Calculated properties

Q: What does transition-state theory on r²SCAN+rVV10 give for the reaction O-WF4(OH)* + H2O → O-WF3(OH)2* + HF (co-reactant's ligand exchange; following O-H* + WF6 → O-WF5* + HF and then O-WF5* + H2O → O-WF4(OH)* + HF; the grafted W is bonded to one O of the surface) on α-cristobalite SiO2(101) with 4.9 single silanols per nm² (1.63 nm² cell) (remark: this method missed its lab check on barriers)?
A: The log10 surface reaction rate constant (s⁻¹, from the adsorbed state, 300 °C) is 2.0 and the log10 surface reaction rate constant (s⁻¹, from the adsorbed state, 400 °C) is 3.6.